DFT results

Task: estimate the AM05+U result for Pb2Zn2S3Se (P3m1).
Answer: electron effective mass m* 0.72 m_e